Computed values

Formula & Space group & Method & Longest distance from Sr to its first shell of neighbours [Å] \\
\hline
strontium zirconate (SrZrO₃) & #63 & DFT-PBEsol & 3.129 \\